At the BEEF-vdW level, orthorhombic Sc4SiPS2 in Fmmm, no. 69 (remark: doubtful: it includes the strain energy of another functional's geometry) shows an energy relative to the I-4m2 ordering of 12.42 meV per atom.
At the N12 level, BaMgAg2Al in F222 (F222 order) (remark: doubtful: it includes the strain energy of another functional's geometry) shows an energy relative to the I-4m2 ordering of -1.459 meV per atom.
At the HSE06 level, SrFeRhAs2 in F222 (F222 order) (remark: doubtful: it includes the strain energy of another functional's geometry) shows an energy relative to the I-4m2 ordering of -27.96 meV per atom.
At the r2SCAN level, monoclinic CsLiCdSe2 in P2/c, no. 13 shows an energy relative to the I-4m2 ordering of 10.59 meV per atom.